Ti3SnB in Pm-3m, (110) facet by r2SCAN+rVV10 => work function φ 2.80 eV
HfZr2 in C2/m, (11-2) facet by r2SCAN => work function φ 3.81 eV